r2SCAN predicts that the Sigma 17 (410)[001] symmetrical tilt GB in carbon with the diamond structure has a distance of closest approach between C atoms of 1.45 Å.
rev-vdW-DF2 gives 3C-SiC a closest C–C separation of 3.091 Å, a shortest C-Si interatomic distance of 1.893 Å and a closest Si–Si separation of 3.091 Å.
r2SCAN gives the (41-51) twin boundary in WC-type WC a minimum C-C internuclear distance of 1.46 Å, a nearest-neighbor C-W distance (shortest) of 2.07 Å and a minimum W-W internuclear distance of 2.62 Å.
r2SCAN gives the Σ3 (110) twist grain boundary in rock-salt TaC a minimum C-C internuclear distance of 1.52 Å, a nearest-neighbor C-Ta distance (shortest) of 2.02 Å and a minimum Ta-Ta internuclear distance of 2.60 Å.
rev-vdW-DF2 gives WC-type RuC (remark: has imaginary modes) a closest C–C separation of 2.674 Å, a shortest C-Ru interatomic distance of 2.149 Å and a closest Ru–Ru separation of 2.674 Å.
rev-vdW-DF2 gives W2C (Pbcn, orthorhombic) a closest C–C separation of 2.997 Å, a shortest C-W interatomic distance of 2.110 Å and a closest W–W separation of 2.875 Å.
rev-vdW-DF2 gives cubic Ti2C a closest C–C separation of 3.037 Å, a shortest C-Ti interatomic distance of 2.100 Å and a closest Ti–Ti separation of 2.900 Å.